Calculated properties

| Crystal | Symmetry | System | Functional | Remark | Result |
|---|---|---|---|---|---|
| Fr3CsPt2H4 | Amm2, No. 38 | biaxially strained by +3% in the (100) plane | HISS | - | theoretical energy band gap 2.21 eV |
| Sc2CrN3 | I4/mmm, No. 139 | - | hybrid DFT (HSE06) | not the ground state | incompressibility 228 GPa |